Calculated properties

[rev-vdW-DF2] CH2CHC adsorbed on the Ir (111) facet: q_ads (Bader) = -0.39 e, ΔΦ_ads at an area of 1.03 nm² per adsorbate = -0.50 eV, harmonic ν_max of the adsorbate = 3028 1/cm
[rev-vdW-DF2] CH adsorbed on Mo/Si-terminated tetragonal MoSi2(110): q_ads (Bader) = -1.76 e, ΔΦ_ads at an area of 1.25 nm² per adsorbate = -0.06 eV, harmonic ν_max of the adsorbate = 3021 1/cm